WNbTe4 (P-6m2) | LAK | D(E) averaged from about 0.2 eV below to about 0.2 eV above E_F: 0.501 states/eV per atom
Mo5TaN6 (C2/m) | PET-MAD-S 1.6 (machine-learned potential) | formation energy: -0.62 eV atom⁻¹